formula & space group & case & theory & remark & result \\
\hline
orthorhombic SbSe & Imm2 & -1.5% biaxial strain in the (010) plane & r²SCAN+D3(BJ) & - & mean density of states in a window of roughly ±0.2 eV centred on EF 0.056 states/eV per atom; ΔE vs. the undeformed cell 5.006 meV/atom; mean in-plane stress (negative in compression) -1.918 GPa \\
orthorhombic MnCr2Co5 & Cmmm & - & WC & - & mean density of states in a window of roughly ±0.2 eV centred on EF 1.129 states/eV per atom \\
orthorhombic Ti4Co & Ibam & - & GGA-PBEsol & - & mean density of states in a window of roughly ±0.2 eV centred on EF 1.346 states/eV per atom \\
hexagonal Hf3Zr3GeSi2 & P-62m & - & r²SCAN & doubtful & mean density of states in a window of roughly ±0.2 eV centred on EF 0.480 states/eV per atom \\